Simulation summary

Q: What does ωB97M-V/SMD//B3LYP-D4 give for the second transition state in the aqueous cleavage of the Ge-Ge bond of Ge(GeH3)(OH)F-GeH3 (a cluster model of germanium) by HF (3 further explicit waters, etchant at 1 mol/L, associative path; at this point: Ge-Ge breaks)?
A: The Wiberg bond order (WBO) of the germanium–germanium bond to the leaving group is 0.07, the IAO charge on the central Ge atom is 1.40 e and the intrinsic atomic orbital (IAO) charge of the departing germanium is -0.37 e.

Task: estimate the ωB97M-V/SMD//B3LYP-D4 result for the intermediate in the aqueous oxidation of the Ge-Ge bond of Ge(OH)3-GeH3 (a cluster model of germanium) by H2O2 with F⁻ (3 further explicit waters, etchant at 1 mol/L, its parts already together, multistep oxidation; at this point: adduct).
Answer: Wiberg bond order (WBO) of the germanium–germanium bond to the leaving group 0.90, IAO charge on the central Ge atom 1.32 e and intrinsic atomic orbital (IAO) charge of the departing germanium 0.26 e

Q: What does ωB97M-V/SMD//B3LYP-D4 give for the first transition state in the aqueous cleavage of the Ge-Ge bond of GeH(OH)2-GeH3 (a cluster model of germanium) by water (helped by H3PO4) (3 further explicit waters, etchant at 1 mol/L, direct path with no adduct; at this point: Ge-O forms, Ge-Ge breaks and H transfer)?
A: The Wiberg bond order (WBO) of the germanium–germanium bond to the leaving group is 0.18, the IAO charge on the central Ge atom is 1.45 e, the intrinsic atomic orbital (IAO) charge of the departing germanium is -0.37 e and the Wiberg bond order of the Ge–O bond being formed is 0.70.